First-principles data

Task: estimate the HISS result for the v_O defect in monoclinic HfO₂ [P2₁/c, No. 14] (O sublattice position coordinated by 4 Hf atoms, mean separation 2.20 Å, total spin magnetization 1 μB (charge state +1), 0 μB (charge state 0), metastable state of the +1 defect) (remark: the host also self-traps holes; such values missed their lab check).
Answer: E_em for hole capture at q = 0 (vertical, if radiative) 3.25 eV and vertical photoionization energy for hole emission from charge state +1 5.38 eV